compound	space group	case	functional	remark	work function [eV]
cubic IrNiSi	F-43m	(1 1 0) surface plane, 3.8 Å thin film	r²SCAN+rVV10	-	5.27
Ta3Al2	P4/mbm	(100) surface, 10.4 Å film	vdW-DF3-opt2	-	4.55
cubic Ni2As	Fm-3m	(1 1 1) surface plane, 15.6 Å thin film	HSEsol	-	4.86
AuCu	Pm-3m	(110) surface, 4.3 Å film	PBEsol	-	5.09
CoPdSi4	R-3m	(11-20) surface, 7.7 Å film	GAM	-	4.79
tetragonal CrMnAl2	P4mm	(1 1 0) surface plane, 6.1 Å thin film	HSEsol	-	4.57
Ti2GaN	-	(11-20) slab, film thickness ~9 Å, plane indexed on the ordered lattice, Zr replacing the outermost Ti atoms	HSE06	doubtful	3.21
tetragonal La4In2O	I4/mmm	(1 0 0) surface plane, 4.9 Å thin film	HSE03	-	2.51
monoclinic LaRuSi2	P2_1/m	(0 1 0) surface plane, 10.2 Å thin film	vdW-DF2	-	3.91
MoIr	-	(110) slab, ~10 Å thick ({100} of the parent cubic lattice)	HSE06	-	4.61
tetragonal BaGa2Ge2	I4/mmm	(1 0 0) surface plane, 17.8 Å thin film	r²SCAN-L	-	3.63
tetragonal LaRh2B2N	I4/mmm	(1 0 0) surface plane, 3.9 Å thin film	PBEsol	-	4.06
Ti2PtCuAl2	P-6m2	(11-20) surface, 4.3 Å film	r²SCAN+SOC	-	4.70
tetragonal Zr4TiIn3	I4/mmm	(1 0 0) surface plane, 10.8 Å thin film	HSE06	-	3.83
Mn2Ag2AlS6	-	(010) slab, film thickness ~10 Å, plane indexed on the ordered lattice, Te replacing the outermost S atoms	WC	-	4.78
Y7Pd2S2	-	(010) film, about 15 Å thick (on the ordered crystal's own axes), with Bi for the outermost Y	SG4	-	4.25
WPt2	Immm	(010) surface, 3.9 Å film	LDA	-	5.72
TiMo4	R-3m	(0001) surface, 13.6 Å film	LDA	-	3.85
monoclinic Rh4NiZn	C2/m	(0 1 0) surface plane, 11.8 Å thin film	r²SCAN+rVV10	-	4.33
tetragonal Zr2Ni2GaSb	I-42d	(1 1 0) surface plane, 6.3 Å thin film	LDA	-	4.12
monoclinic Pd4AuIn	C2/m	(0 1 0) surface plane, 7.8 Å thin film	MVS	-	4.71
monoclinic Hf6C3N2O	C2/m	(1 0 0) surface plane, 20.5 Å thin film	LDA	-	2.90
orthorhombic CN	Pnnm	(0 1 0) surface plane, 7.9 Å thin film	r2SCAN	doubtful	4.35
tetragonal Ba2InO4	I4/mmm	(1 0 0) surface plane, 10.5 Å thin film	LDA	-	4.51